* silicon substituted for carbon near the interface of SiO2 with the (1-100) face of 4H-SiC, in 4H-SiC, d = 1.9 Å from interface 1, site CN = 4 (Si): HSE06 (remark: one site in one model; this method missed its lab check) vertical transition level for charge +1 to 0 above the VBM of 4H-SiC 0.71 eV, relaxation energy after the vertical transition from charge +1 to 0 0.46 eV, vertical transition level for charge 0 to +1 above the VBM of 4H-SiC -0.06 eV, relaxation energy after the vertical transition from charge 0 to +1 0.32 eV, mass-weighted displacement ΔQ between charge states +1 and 0 0.9 amu^½ Å